amorphous InGaZnO₄ quenched at 3 K/ps, Zn atom (bonded to 4 O; 2.81 Å from the defect) at interstitial H (charge -1; as a hydroxyl; nearest metals In at 2.5 Å, Zn at 2.6 Å, In at 2.6 Å, Ga at 2.8 Å and Zn at 2.8 Å)
functional: DFT (r2SCAN)
remark: not checked against measurements; a learned potential made the glass; it may ionize in a larger cell; metals trap two of the electrons, and in HSE06 such forms are almost never as stable as charge +1; without the cell's charged background, about 0.2 eV higher per unit of positive charge; with the core hole its sign may differ
initial-state contribution to the Zn 1s binding energy shift from the average over Zn atoms in the defect-free film: 0.42 eV
Zn 1s binding energy shift in the initial-state approximation, relative to the same atom without the defect: 0.12 eV

gas-phase dissociative ionization e⁻ + HNMe2 → CH2NHMe⁺ + H + 2 e⁻, parent molecule: dimethylamine
functional: PBE0-D3(BJ)//ωB97X-D3(BJ)
0 K thermochemical limit for the reaction: 9.66 eV

adsorbate-free Ru(0001) surface, ordered monolayer of the alcohol C18H38O (R-OH → RO* + ½ H2, R = octadecyl), areal density 3.97 nm⁻², 1-molecule supercell
functional: BEEF-vdW on rev-vdW-DF2 geometries
remark: this kind of calculation missed its lab check; such changes were mostly too negative
WF shift vs. uncoated substrate: -1.78 eV

4H-silicon carbide, chromium substitutional on silicon, 4H polytype, charge 0, spin 1, on the quasi-cubic site of Si, about C3v symmetry, nucleus: C with 3 Si at 1.88 Å and 1 Cr at 1.97 Å, 1.97 Å from the atom with the most spin
functional: r2SCAN on HSE06 geometries
site spin magnetisation (Voronoi-cell integration): -0.035 electrons

nonpolar layered hexagonal AlN with its layers held flat and magnesium substituting for 4.17% of the cations and oxygen for 4.17% of the anions, fully relaxed, single Al₄₆Mg₂N₄₆O₂ SQS
functional: DFT (PBEsol)
remark: not checked against measurements
a-axis lattice parameter: 3.308 angstrom
unit-cell edge c: 4.154 angstrom

the reaction CH2CH* → CH2C* + H* on Si-terminated NiSi2(111)
functional: harmonic transition-state theory on rev-vdW-DF2
remark: this method missed its lab check on barriers
log10 of the forward rate coefficient in s⁻¹ at 200 °C: -2.2
log10 of the forward rate coefficient in s⁻¹ at 300 °C: 0.3
log10 of the forward rate coefficient in s⁻¹ at 400 °C: 2.0
log10(k_rev/s⁻¹) at 300 °C, per site at unit coverages: 5.6

FSG (SiOF) with 7 at.% F (modeled as Si₃₆F₈O₆₈), one NO molecule, at the bottleneck of one simulation cell, in a ring of 11 Si and 11 O, centered 2.02 Å from the nearest atom of the unperturbed glass, shortest contact O–F 2.61 Å
functional: r2SCAN on r2SCAN+rVV10 geometries
remark: not checked against measurements; the glass is a bond-switching model; the search can miss sites where the gas takes an electron or reacts
gas permeation barrier, taken as the maximum insertion energy along the easiest path through the glass with respect to the free gas: 0.56 eV
diffusion energy barrier ΔE_diff (top of the easiest pathway through the glass, with the lowest-energy site as zero): 0.67 eV

wurtzite AlN with Mg on 8.33% of the cation sites and O on 8.33% of the anion sites, stress-free, one quasi-random Al44Mg4N44O4 cell, lowest unconstrained path found for polarization reversal in 48 formula units
functional: HSE06 on r2SCAN+rVV10 geometries
remark: not checked against measurements
barrier height for polarization switching: 77.8 meV per formula unit

gas-phase reaction BiMe2(OEt) → BiMe2 + OEt
functional: PBE0-D3(BJ)
remark: not checked against measurements
BDE at 298 K: 234.9 kJ/mol
reaction entropy at 298 K and 1 bar: 180 J/(mol K)

N₂ adsorbed on the Ir(111)(2×2)-O surface with O in fcc hollows at 1/4 ML, molecular adsorption, coverage 0.98 nm⁻²
functional: rev-vdW-DF2
remark: not checked against measurements
ΔE_ads (negative means binding): -0.71 eV

single Cs atom on free-standing graphene with a three-atom vacancy
functional: rev-vdW-DF2 on r2SCAN+rVV10 geometries
remark: the same calculation in r2SCAN+rVV10 missed its lab check
binding strength at the deepest site, measured from the isolated atom (positive if bound): 2.72 eV
energy of the transition state for crossing the sheet, with the free atom as zero: 3.06 eV
energy of the lowest-energy site referenced to the adatom on the pristine sheet: -1.19 eV
ΔETS for passing through the sheet (ref. adatom on pristine sheet): 4.59 eV

ordinary-density a-SiO₂ constructed with a bond-switching algorithm, one He atom
functional: transition-state theory on rev-vdW-DF2 on r2SCAN+rVV10 geometries
remark: the same calculation in r2SCAN+rVV10 missed its lab check on average over such films; the glass is a bond-switching model; uncertain by an order of magnitude or more; this model of silica is too open, and so too permeable
common logarithm of the infinite-dilution permeability in mol m⁻¹ s⁻¹ Pa⁻¹ at T = 25 °C (median of 5 supercells): -15.4
common logarithm of the infinite-dilution permeability in mol m⁻¹ s⁻¹ Pa⁻¹ at T = 200 °C (median of 5 supercells): -14.5
common logarithm of the infinite-dilution permeability in mol m⁻¹ s⁻¹ Pa⁻¹ at T = 400 °C (median of 5 supercells): -14.1
common logarithm of the infinite-dilution permeability in mol m⁻¹ s⁻¹ Pa⁻¹ at T = 900 °C (median of 5 supercells): -13.6

hydrogenated amorphous carbon (a-C:H) with 36% H (modelled as C96H54), one Cl2 molecule, at one cell's lowest site, centred 2.29 Å from the nearest atom of the undisturbed glass, closest contact Cl to H 2.06 Å
functional: r2SCAN+rVV10
remark: not checked against measurements; the glass is a bond-switching model; for the intact gas, which may also react with the glass
solution energy (relative to the free gas, negative if bound): 0.64 eV
ZPE term in the dissolution energy: 0.05 eV

outward diffusion of O at the Al-terminated γ-TiAl(110) surface, indices of the four-atom cell, the most weakly bound atom of an adsorbed layer of 4.4 O atoms/nm² (3 per cell), with the others left on the surface, from its most stable site up to 2.15 Å deep to that on the surface
functional: rev-vdW-DF2
remark: not checked against measurements; the shallow and deep sites lie at nearly one depth
overall barrier height excluding zero-point energy: 0.87 eV
ΔE_ZPE (transition state minus initial state): -0.02 eV
attempt frequency at 300 °C: 7.2e+12 s⁻¹

Zn(C₂H₅)₂* + MoO₂F₂* → Zn(C₂H₅)₂F* + MoO₂F* on Mo(110)
functional: harmonic transition-state theory on rev-vdW-DF2
remark: this method missed its lab check on barriers; a bond is so stretched that an adsorbate may be little more than its pieces; a lower path, on which other bonds change too, may exist; only an estimate, as no saddle converged
log10(k_rev/s⁻¹) at 300 °C, per site at unit coverages: 6.5

an isolated pair of neutral Ag and Pt atoms, lowest electronic state found, relative to the separate atoms
functional: scalar-relativistic CCSD(T)
remark: not checked against measurements
pair interaction energy at an interatomic distance of 0.9 Å: 449.2 eV
pair interaction energy at an interatomic distance of 1 Å: 280.1 eV

tungsten disilicide (space group I4/mmm), freestanding 0.45 nm (110) film, 2 monolayers
functional: RPBE on rescaled r2SCAN geometries
remark: this method missed its lab check on elements' work functions
work function: 4.28 eV

W(110) (clean surface), reaction HfCp(NMe2)3 → C11H22HfN3* + H* (by C-H scission; HfCp(NMe2)3 = (cyclopentadienyl)tris(dimethylamido)hafnium) at a full inhibitor layer of pyridine (bound by pyridine → C5H4N* + ½ H2; 4.7 per nm²), less one molecule per cell,, slab cell with a surface area of 1.48 nm²
functional: r2SCAN+rVV10
remark: the inhibitors move aside, over an unknown barrier
reacting C–H bond distance at the saddle point: 1.67 angstrom
reacting H–W bond distance at the saddle point: 2.26 angstrom
reacting C–W bond distance at the saddle point: 3.38 angstrom

the gas-phase reaction SiH2F2 → SiHF + HF
functional: CCSD(T)//PBE0-D3(BJ)
remark: the same calculation in ωB97M-V missed its lab check on main-group barriers
one-step enthalpy of activation, 298 K: 382.3 kJ/mol

In-Ga-Zn oxide (amorphous, 1:3:2 metal atomic ratio), Ga atom (with a share of the trapped electrons; neighbours O at 1.90, 1.92 and 1.95 Å; nearest metal Ga at 2.40 Å; 1.79 Å from the defect) at an O vacancy holding one H (charge -1; as H on metal; the missing O was bonded to 3 Ga; nearest metals Ga at 1.6 Å, Ga at 1.8 Å, Ga at 2.1 Å, Ga at 3.4 Å and Ga at 3.6 Å)
functional: DFT (r2SCAN)
remark: not checked against measurements; a learned potential made the glass; metals trap two of the electrons, and in HSE06 such forms are almost never as stable as charge +1; without the cell's charged background, about 0.2 eV higher per unit of positive charge; with the core hole its sign may differ
initial-state contribution to the Ga 1s binding energy shift from the average over Ga atoms in the defect-free film: -0.19 eV
Ga 1s binding energy shift in the initial-state approximation, relative to the same atom without the defect: -0.60 eV

wurtzite aluminum nitride (space group P6₃mc), aluminum-vacancy-assisted migration of aluminum-site boron, path: the lowest for long-range travel within one plane, charge -3
functional: hybrid DFT (HSE06)
remark: a rival form or path lies close; not checked against measurements
lowest eigenvalue of the saddle-point elastic dipole tensor relative to the orientation-averaged ground state (positive for lattice expansion): -9.3 eV
intermediate principal component of the activation elastic dipole, saddle point minus orientation-averaged ground state (positive if it expands the crystal): 3.0 eV
max. principal value of the migration dipole tensor, transition state minus orientational average of the ground state (> 0 for expansion): 8.2 eV

aqueous Si(CH3)-O at a corner of the cage Si4O6, whose other corners bear H, bond at the dash intact, prior to any attack
functional: ωB97M-V/SMD//B3LYP-D4
Wiberg bond order (WBO) of the silicon–oxygen bond to the leaving group: 0.70
IAO atomic charge at the Si centre: 1.81 e
leaving O atom charge (IAO): -1.01 e
E_HOMO: -11.878 eV
LUMO level (possibly a diffuse orbital): 0.880 eV

vacuum-separated ZrO₂ (011) slab containing 8 cation planes and constructed from the nonpolar orthorhombic structure (space group Pbcn), indexed in a 5.0 × 5.6 × 5.2 Å basis, double-sided H₂O adsorption, 3 per side per 38 Å² cell
functional: r2SCAN+rVV10
remark: not checked against measurements; the Pbcn crystal isn't quite a minimum; sensitive to the arrangement of H
ECoN in cation layer 1 (numbered from the side with the higher vacuum level): 5.8
ECoN in cation layer 2 (numbered from the side with the higher vacuum level): 5.8
ECoN in cation layer 3 (numbered from the side with the higher vacuum level): 5.7
ECoN in cation layer 4 (numbered from the side with the higher vacuum level): 5.8
ECoN in cation layer 5 (numbered from the side with the higher vacuum level): 5.7
ECoN in cation layer 6 (numbered from the side with the higher vacuum level): 5.7

gas-phase dissociative ionization e⁻ + tBuCl → tBu⁺ + Cl + 2 e⁻, parent molecule: tert-butyl chloride
functional: r2SCAN-D4//ωB97X-D3(BJ)
0 K thermochemical limit for the reaction: 10.16 eV